First-principles data

Ir3Zn (space group P4/mmm); MACE-MPA-0 (machine-learned potential); bulk modulus: 268 GPa
GePb4Sn3 (space group Cmm2, #35), +3.6% axial strain in the [001] direction; DFT-HSE06; calculated band gap: 0.00 eV
SSi2Te3 (space group Cm, #8); optB86b-vdW; mean electron effective mass: 0.54 m_e
AgBiIn2NiSb (space group C2, #5); DFT-HSE06; lowest optical phonon at the zone centre (negative if imaginary): -41.36 cm⁻¹